Task: estimate the r2SCAN+rVV10 result for EuSn₂O₂(OH)₂ (P2₁, no. 4).
Answer: net magnetic moment μ 0.00 μ_B/atom

Q: What does r2SCAN give for ZnReF₆ (R3̄, no. 148)?
A: The net magnetic moment μ is 0.00 μ_B/atom.

Task: estimate the r2SCAN+U result for Li₂CuCo₂O₆ (C2/m, no. 12).
Answer: net magnetic moment μ 0.00 μ_B/atom

Task: estimate the r2SCAN result for Gd₂O₂(SeO₄) (I4̄2m, no. 121).
Answer: net magnetic moment μ 0.00 μ_B/atom

Q: What does r2SCAN give for Sc₂NiZnC (P4/mmm, no. 123)?
A: The net magnetic moment μ is 0.00 μ_B/atom.

Q: What does r2SCAN give for Nb2(PO4)3 (C2/c)?
A: The net magnetic moment μ is 0.06 μ_B/atom.

Q: What does r2SCAN+rVV10 give for Tl₃RuCl₇ (Cm, no. 8)?
A: The net magnetic moment μ is 0.00 μ_B/atom.

Task: estimate the r2SCAN result for CrMnGaC (R3m, no. 160).
Answer: net magnetic moment μ 0.00 μ_B/atom

Task: estimate the r2SCAN result for BaCa14Mg (Amm2).
Answer: net magnetic moment μ 0.02 μ_B/atom

Q: What does r2SCAN give for Co₃InSn₅ (C2/m, no. 12)?
A: The net magnetic moment μ is 0.23 μ_B/atom.

Task: estimate the r2SCAN result for Y₂MgRu₂ (P4/mbm, no. 127).
Answer: net magnetic moment μ 0.06 μ_B/atom

Task: estimate the r2SCAN result for CaNi₂Cu (R3m, no. 160).
Answer: net magnetic moment μ 0.14 μ_B/atom